Simulation summary

Ba$_3$Sr$_5$Ca$_2$Zn$_2$ (Imm2, No. 44) was studied in r2SCAN meta-GGA, where its density of states within about 0.4 eV of the Fermi level equals 1.111 states/eV per atom, its shear modulus (Hill average) equals 8.34 GPa, its Young's modulus (Hill average) equals 20.93 GPa, its energy of mixing from Ba4CaZn and Sr4CaZn in the P4/mmm structure equals -3.682 meV/atom, its Poisson's ratio (Hill average) equals 0.254 and its longitudinal speed of sound in a polycrystal equals 2.841 km/s.
Zr$_3$C$_2$O (C2/m, No. 12) was studied in HSEsol, where its density of states within about 0.4 eV of the Fermi level equals 0.211 states/eV per atom.
Hf$_8$Co$_4$SnSb$_3$ (Cm, No. 8) was studied in HSEsol, where its density of states within about 0.4 eV of the Fermi level equals 0.461 states/eV per atom.
Ta substituting for Nb (site 2 of 6) in Nb6WCN6 (P3m1) (5.56% Ta) was studied in DFT-LDA, where its density of states within about 0.4 eV of the Fermi level equals 0.169 states/eV per atom.